Crystal & Symmetry & Case & Theory & Remark & Result \\
\hline
BaMg2S3 & Immm & - & HSE06 & - & unit-cell edge length a 4.092 Å; cell length b 5.204 Å; c lattice constant 12.98 Å; D_calc 3.390 g/cc; avg. NN distance r_NN 2.617 Å; average distance between S and its 2 nearest neighbours 2.489 Å \\
thallium pentaphosphide & Pmc21 & Si incorporated on the P sublattice (site 4 of 8), 1 in 20 & r2SCAN & doubtful & net magnetic moment of the simulation cell (spin only) 0.333 Bohr magnetons; maximum site-projected spin moment 0.096 Bohr magnetons \\
TaMo3C4 & Pm-3m & - & RPA@r²SCAN & - & formation enthalpy -0.09 eV atom⁻¹ \\
SrLa2SnO6 & P21/c & In incorporated on the Sn sublattice, 1 in 4 & r2SCAN & - & substitution energy E_sub 1.45 eV \\
Hf2FeIr2CuGa2 & P-4m2 & neutral vacancy on the Ir sublattice (site 1 of 2), 32-atom cell, from the pure elements & r2SCAN & - & energy of formation 2.15 eV \\
NbMoO4 & I-4m2 & - & r2SCAN & - & unit-cell edge length a 3.979 Å; c lattice constant 8.539 Å \\
Mo8AlCdGe2C4 & Imm2 & - & r2SCAN & - & D_calc 8.415 g/cc; avg. NN distance r_NN 2.275 Å; unit-cell edge length a 3.087 Å; cell length b 26.26 Å; c lattice constant 5.356 Å; average distance between Al and its 12 nearest neighbours 2.989 Å \\
BeZn2Te3 (100) & Imm2 & 6.3 Å film & HSE06 & - & computed direct band gap 2.657 eV \\